First-principles data

1. first-order saddle point on the gas-phase protolysis pathway from SiHCl2I + HI to SiHClI2 + HCl, on the singlet surface: ωB97X-D3(BJ) Si-Cl distance (breaking bond) 2.35 Å, Si-Cl Mayer bond order (breaking bond) 0.65, H-I distance (breaking bond) 2.11 Å, H-I Mayer bond order (breaking bond) 0.28, Si-I distance (forming bond) 2.74 Å, Si-I Mayer bond order (forming bond) 0.72
2. gas-phase formation of SiBrCl3 and HCl from SiCl4 and HBr by protonolysis: ωB97X-D3(BJ) Si-Cl distance (reacting bond in the first reactant) 2.02 Å, Si-Cl Mayer bond order (reacting bond in the first reactant) 1.25, Hirshfeld charge on the Si in the first reactant 0.34 e, H-Br distance (reacting bond in the second reactant) 1.42 Å, H-Br Mayer bond order (reacting bond in the second reactant) 0.99
3. the transition state of the gas-phase silylation ZrCl4 + Si2Cl6 → Zr(SiCl3)Cl3 + SiCl4, singlet path: ωB97X-D3(BJ) Si-Cl distance (forming bond) 2.10 Å, Si-Cl Mayer bond order (forming bond) 0.97
4. first-order saddle point on the gas-phase protolysis pathway from SiCl3I + HI to SiCl2I2 + HCl, on the singlet surface: ωB97X-D3(BJ) Si-Cl distance (breaking bond) 2.32 Å, Si-Cl Mayer bond order (breaking bond) 0.70, H-I distance (breaking bond) 2.03 Å, H-I Mayer bond order (breaking bond) 0.34, Si-I distance (forming bond) 2.74 Å, Si-I Mayer bond order (forming bond) 0.71
5. transition state of the gas-phase oxidative addition Rh(acac)(cod) + SiH2Cl2 → Rh(SiH2Cl)(acac)(cod)Cl, singlet path; acac: acetylacetonate, cod: 1,5-cyclooctadiene: ωB97X-D3(BJ) Si-Cl distance (breaking bond) 2.18 Å, Si-Cl Mayer bond order (breaking bond) 0.85, Rh-Si distance (forming bond) 2.78 Å, Rh-Si Mayer bond order (forming bond) 0.20, Rh-Cl distance (forming bond) 2.51 Å, Rh-Cl Mayer bond order (forming bond) 0.44
6. transition state for the gas-phase ligand-exchange reaction ReCl5 + SiH(CH3)3 → ReHCl4 + SiCl(CH3)3, triplet pathway: ωB97X-D3(BJ) Si-Cl distance (forming bond) 2.53 Å, Si-Cl Mayer bond order (forming bond) 0.45
7. the product complex of the gas-phase ligand exchange TiH(N(CH3)2)2Cl + SiH4 → TiH2(N(CH3)2)2 + SiH3Cl, singlet: ωB97X-D3(BJ) Si-Cl distance (bond that the reaction forms) 2.13 Å, Si-Cl Mayer bond order (bond that the reaction forms) 1.03
8. gas-phase ligand exchange MoCp2Cl2 + Si2H6 → MoHCp2Cl + SiH3SiH2Cl: ωB97X-D3(BJ) Si-Cl distance (new bond in the second product) 2.06 Å, Si-Cl Mayer bond order (new bond in the second product) 1.11, Hirshfeld charge on the Si at the reaction site in the second product 0.25 e